First-principles data

compound, space group, system, theory, largest shift of a host atom [Å]
Al3Ga3N7Sc, "Cm, no. 8", "point defect H_i (q = 0), 42 atoms/cell", r2SCAN, 0.171
Pt14VZn, "P4/mmm, no. 123", "point defect O_i (q = 0), 32 atoms/cell", r2SCAN, 0.564
IrNZr3, "Cmcm, no. 63", "point defect V_Zr (q = 0) (14-fold site), 30 atoms/cell", r2SCAN, 0.157
Ca4Sb2S, I-42d, "neutral H interstitial, 28-atom cell", r2SCAN, 0.358